Computed values

Formula  Symmetry  Functional  ΔEf [eV/atom]
K₃ReN₃  P6₃/m, No. 176  r²SCAN  -0.2